{"compound": "C36H36Fe2O2S2Sn", "space_group": "P1", "method": "r2SCAN+rVV10", "electrons per atom (filled shells, S 3p)": 2.7, "band centre from the valence band top (filled shells, S 3p) [eV]": -5.70}